First-principles data

Q: What does r2SCAN meta-GGA give for V5Mg3B12 [#187]?
A: The mass density is 4.07 g/cc, the ΔE vs. competing phases is 25 meV/atom, the E_coh per atom is 5.73 eV per atom and the electronic density of states at the Fermi level N(E_F) is 0.37 per eV per atom.

Task: estimate the r2SCAN meta-GGA result for calcium gallate [#227].
Answer: mass density 4.93 g/cc, ΔE vs. competing phases 93 meV/atom and E_coh per atom 5.10 eV per atom